Calculated properties

DFT (r2SCAN) run on In3AgCu2Y2Ca (space group #38) finished: number of electrons in occupied 4d states per Y atom = 2.2, mean energy of the filled yttrium 4d states measured from the Fermi level = -1.98 eV, number of electrons in occupied 3d states per Cu atom = 9.7, mean energy of the filled copper 3d states measured from the Fermi level = -3.06 eV, number of electrons in occupied 4d states per Ag atom = 9.7, mean energy of the filled silver 4d states measured from the Fermi level = -5.49 eV
r2SCAN+U run on MoInO4 (space group #164) finished: energy separation ΔE to the next valence band = 1.18 eV
r2SCAN+U run on FeTlK2F6 (space group #14) finished: antiferromagnetic transition temperature = 3.7 K, T_MFA = 5.3 K, Curie–Weiss temperature = -7.4 K, magnon bandwidth = 0.66 meV
r2SCAN+rVV10 run on In2Rb3CsBr6 (space group #12) finished: theoretical E_gap = 3.30 eV
hybrid DFT (HSE06) run on Mo2GaCuO8 (space group #15) finished: theoretical E_gap = 1.22 eV
hybrid DFT (HSE06) run on Fe2CuRbBr8 (space group #12) finished: max abs(m) in Fe atomic spheres = 3.91 μB, max abs(m) in Br atomic spheres = 0.12 μB
DFT (r2SCAN) run on PrAsS (space group #62) finished: intensity reflection coefficient at 450 nm = 38 %, intensity reflection coefficient at 550 nm = 41 %, intensity reflection coefficient at 633 nm = 39 %, intensity reflection coefficient at 650 nm = 39 %
DFT (r2SCAN) run on Hf2Rh3In2 (space group R-3m) finished: DOS at E_F with SOC = 0.27 per eV per atom